First-principles data

When the ZrIr₂/β-Ga₂O₃(001) interface is calculated with r²SCAN with HSE06 band edges (remark: this method failed its lab check), the electron injection barrier is 0.05 eV and the hole injection barrier is 4.13 eV.
We ran r²SCAN with HSE06 band edges on the Pt₂Ga₃/Ge(111) interface (remark: this method failed its lab check) and found that its electron injection barrier is 0.61 eV and its hole injection barrier is 0.04 eV.
We ran r²SCAN with HSE06 band edges on La3Sn7 on CdS(10-10) (remark: this method failed its lab check) and found that its electron injection barrier is -0.13 eV and its hole injection barrier is 2.29 eV.
When the Co/Ga₂AsP(001) interface is calculated with r²SCAN with HSE06 band edges (remark: this method failed a lab check: a barrier's change between two contacts on one III–V crystal; this method failed a lab check: a barrier's change between two nitrides or other such compounds on Si or Ge), the electron injection barrier is 1.11 eV and the hole injection barrier is 0.69 eV.
We ran r²SCAN with HSE06 band edges on the NiGa/Si(110) interface (remark: this method failed its lab check) and found that its electron injection barrier is 0.50 eV and its hole injection barrier is 0.62 eV.
When Ga₄GeO₈(201̄) [C2/m] contacted by Sc₂C(0001) [P3̄m1] is calculated with r²SCAN+rVV10 with HSE06 band edges (remark: this method failed a lab check: a barrier's change between two metals on one substrate), the electron injection barrier is 0.13 eV and the hole injection barrier is 4.12 eV.
When the interface between a-Al₂Zn₂O₅ and monolayer MoS₂ is calculated with r²SCAN with hybrid band edges (remark: a learned potential made the glass; this method failed its lab check), the Ec(insulator) - Ec(semiconductor) is 1.487 eV and the Ev(semiconductor) - Ev(insulator) is 1.724 eV.
When the Nb₃Ge/AlSb(001) interface is calculated with r²SCAN with HSE06 band edges (remark: this method failed its lab check), the electron injection barrier is 1.05 eV and the hole injection barrier is 0.52 eV.